Simulation summary

Q: What does r²SCAN+rVV10 give for the strontium indium nitride Sr4In2N (I4_1/amd, #141)?
A: The formation energy per atom is -0.7 eV per atom.

Task: estimate the r2SCAN result for the Li-Pd-Sn compound LiPd2Sn (Fm-3m, #225).
Answer: formation energy per atom -0.6 eV per atom

Task: estimate the r2SCAN result for SrSiO2(OH)2 (Fdd2, #43).
Answer: formation energy per atom -2.4 eV per atom

Task: estimate the r²SCAN+rVV10 result for Y2PBr2 (P-3m1, #164).
Answer: formation energy per atom -2.0 eV per atom

Q: What does HSE06 give for Mg4ScPS4 (P4_2/m, #84)?
A: The formation energy per atom is -1.6 eV per atom.

Q: What does r2SCAN give for Na2GeWN4 (Pmn2_1, #31)?
A: The formation energy per atom is -0.5 eV per atom.

Q: What does r2SCAN give for the calcium technetium silicide CaTc2Si2 (I4/mmm, #139)?
A: The formation energy per atom is -0.5 eV per atom.

Measurements on La2WO6 (phase not stated) find a formation enthalpy of -2807 kJ/mol.
Q: What does r2SCAN give for the lanthanum tungsten oxide La2WO6 (P2/c, #13)?
A: The formation energy per atom is -3.3 eV per atom.

Q: What does r²SCAN+rVV10 give for Th2Sb2AsS (P4/nmm, #129)?
A: The formation energy per atom is -1.4 eV per atom.

Q: What does r²SCAN+rVV10 give for the rubidium potassium barium phosphide RbK2Ba3P3 (Amm2, #38)?
A: The formation energy per atom is -0.8 eV per atom.

Q: What does r²SCAN+rVV10 give for Ag2Hg(CN)2Br2 (P4mm, #99)?
A: The formation energy per atom is 0.2 eV per atom.

Task: estimate the r2SCAN result for the lithium copper hydride Li2CuH2 (I4/mmm, #139).
Answer: formation energy per atom -0.2 eV per atom

Task: estimate the HSE06 result for Cs2HfCl6 (cesium hexachlorohafnate) (P-3m1, #164).
Answer: formation energy per atom -2.2 eV per atom

Task: estimate the r2SCAN result for SrCa (Pm-3m).
Answer: formation energy per atom 0.0 eV per atom

Q: What does r2SCAN give for the samarium palladium phosphide SmPdP (P6_3/mmc, #194)?
A: The formation energy per atom is -1.4 eV per atom.

In the lab, Mo3C2 (phase not stated) shows a formation enthalpy of -64 kJ/mol.
Task: estimate the r2SCAN result for the molybdenum carbide Mo3C2 (Pmn2_1, #31).
Answer: formation energy per atom -0.1 eV per atom